Simulation summary

Within DFT-HSE06, AgCu₂NbSe₄ in P-42m is found to have a magnetization M of 0.0 μ_B/atom.
Within r²SCAN+rVV10, SrAg₂SiSe₄ in I222 is found to have a magnetization M of 0.0 μ_B/atom.
Within DFT-r2SCAN, Pd₄Pt₄Ag in I4/mmm is found to have a magnetization M of 0.0 μ_B/atom.
Within DFT-r2SCAN, Mg₄NiSn in Immm is found to have a magnetization M of 0.0 μ_B/atom.